At the r2SCAN+rVV10 level, Hf0.5Zr0.5O2 in the polar orthorhombic phase (space group Pca2_1, No. 29) with uncompensated V_O on 3.12% of O sites ((001) thin film under +2% biaxial strain, one quasirandom Hf16Zr16O62 supercell) (remark: not checked against measurements) shows an a lattice parameter of 5.352 Å, a lattice constant b of 5.142 Å and a cell parameter c of 4.981 Å.